First-principles data

- Rh [Fm-3m], N migration by the interstitial mechanism, path: the lowest for long-range travel: RPBE activation energy for migration 1.15 eV
- B2Nb [P6/mmm, No. 191], interstitial Co (Co(i)) diffusion: RPBE on r²SCAN geometries (remark: not checked against measurements) barrier to migration parallel to the (001) plane 2.21 eV, 3D migration barrier 2.53 eV, dissolution energy of Co at the rate-limiting saddle point (reference: bulk cobalt) 6.60 eV, energy of the true interstitial relative to the lowest-energy configuration, in which it occupies a host site 2.16 eV, direct interstitial hopping barrier (no intermediate substitutional configuration) 0.05 eV
- W [Im-3m, No. 229], vacancy-mediated Ru diffusion on the W sublattice, path: the lowest for long-range travel: RPBE activation energy for migration 1.62 eV
- diffusion of the Si self-interstitial along the (011) twin boundary in MnP-type NiSi: RPBE (remark: not checked against measurements; the defect's lowest form includes an antisite, and might come apart) activation energy for migration along [100] 0.74 eV, activation energy for migration along [01-1] 0.74 eV, minimum migration barrier over directions, relative to the bulk value -0.31 eV, migration barrier in the easiest direction minus the bulk's, plus the segregation energy -0.72 eV
- diffusion of the Al vacancy along the coincidence interface of CoAl(110) with Si-terminated 3C-SiC(111), near-coincidence 8:11 cell, rotated through 12.4°, SiC layer under 3.1% and -3.3% in-plane strain: GGA-PBEsol (remark: the same calculation in r2SCAN missed its lab check; an idealized interface; not relaxed in its magnetic state; a lower path may exist; the interface was relaxed in a higher electronic state) activation energy for migration along [001] 2.28 eV, activation energy for migration along [1-10] 2.56 eV, minimum migration barrier over directions, relative to the bulk value -0.07 eV, migration barrier in the easiest direction minus the bulk's, plus the segregation energy -1.05 eV
- Si_ad on Si-terminated C40-NbSi2(10-11), outermost atoms shifted to the lowest-energy configuration found without enlarging the as-cut cell: r2SCAN meta-GGA (remark: this method missed its lab check on pure metals' adatoms; this form of the face wouldn't be stable in equilibrium) E_m (∥ [010]) 0.58 eV
- TiAlN2 [I41/amd], Mn migration by the vacancy mechanism, an ordered alloy, on N's site, paired with a vacancy of N: PBEsol on r²SCAN geometries (remark: not checked against measurements; a lower path may be missing; activation energies built on it missed their lab check) 3D migration barrier 3.03 eV, energy of the highest solute–vacancy exchange transition state above the lowest-energy solute–vacancy pair 3.03 eV
- Si vacancy in the terminating Si layer of C49 ZrSi2(110), outermost atoms shifted to the lowest-energy configuration found without enlarging the as-cut cell: GGA-PBEsol (remark: the same calculation in r2SCAN missed its lab check on pure metals' adatoms; this form of the face wouldn't be stable in equilibrium) E_m (∥ [001]) 0.59 eV, E_TS − E(lowest metastable state) on the migration path along [001] 0.38 eV, E_m (⊥ [001]) 0.86 eV
- CW [P-6m2, No. 187], Mn diffusing by the vacancy mechanism, occupying the W lattice site, associated with a missing W atom: optB86b-vdW on r²SCAN geometries (remark: not checked against measurements; activation energies built on it missed their lab check) barrier to migration parallel to the (001) plane 3.84 eV, upper bound on the barrier to 3D long-range migration, E_m 4.15 eV, energy of the highest solute–vacancy exchange transition state above the lowest-energy solute–vacancy pair 3.00 eV
- Al3Ir [P63/mmc, No. 194], vacancy on the Al sublattice: r2SCAN meta-GGA (remark: this method missed its lab check on diffusion in compounds; the crystal distorts easily, so it may depend on the cell) activation energy for migration within the ab plane 0.03 eV, activation energy for migration along [001] 0.67 eV
- N5Ta4 [I4/m, No. 87], interstitial Co (Co(i)) diffusion: RPBE on r²SCAN geometries (remark: not checked against measurements; a lower path may be missing) 3D migration barrier 4.12 eV, dissolution energy of Co at the rate-limiting saddle point (reference: bulk cobalt) 6.45 eV
- CTa [Fm-3m, No. 225], interstitial Mn (Mn(i)) diffusion: optB86b-vdW on r²SCAN geometries (remark: not checked against measurements) 3D migration barrier 1.58 eV, dissolution energy of Mn at the rate-limiting saddle point (reference: bulk manganese) 7.45 eV
- Pd2Si [P-62m, No. 189], Pd–vacancy pair on the Si sublattice: GGA-PBEsol (remark: the same calculation in r2SCAN missed its lab check on diffusion in compounds; may not be converged with the cell's size; the crystal distorts easily, so it may depend on the cell) activation energy for migration along [001] 0.28 eV, Q∥c (formation plus migration), stoichiometric crystal at 300 °C 3.67 eV
- ZrB2 [P6/mmm], Ni migration by the interstitial mechanism: HSE06 on r²SCAN geometries (remark: not checked against measurements; a hybrid on so coarse a k-mesh is unreliable in a metal) barrier to migration parallel to the (001) plane 1.64 eV
- Al [Fm-3m, No. 225], vacancy-mediated Ag diffusion on the Al sublattice, path: the lowest for long-range travel: RPBE activation energy for migration 0.60 eV
- TiN [Fm-3m], Ni migration by the vacancy mechanism, on N's site, paired with a vacancy of N: HSE06 on r²SCAN geometries (remark: not checked against measurements; a hybrid on so coarse a k-mesh is unreliable in a metal; activation energies built on it missed their lab check) 3D migration barrier 2.63 eV